Simulation summary

At the phonons alone in PBEsol, at 300 K level, CsBaAuHg3 (space group No. 156) shows a 300 K mean free path of conduction electrons of 3.2 nm.
At the phonons alone in PBEsol, at 300 K level, Co3Ge2Si (space group No. 189) shows a 300 K mean free path of conduction electrons of 20.6 nm.